Computed values

At the AMSET (on r²SCAN's bands) level, rhombohedral BiO4Rb3 [No. 161] (wavelength: 295, thickness: 2000, diameter: 50, bias: 3, gap: HSE06, bands: semilocal) shows a μe in the photodiode of 7.3 cm2/V·s and a photodiode hole mobility μh of 0.0 cm2/V·s.